DFT results

With r²SCAN+rVV10, we obtain for RaSrBi (space group I4/mmm) a volume of 44 A^3/atom.
Calculations on KNa2Li(SO4)2 (space group P3) with DFT-r2SCAN yield a net magnetic moment μ of 0.0 μB/atom.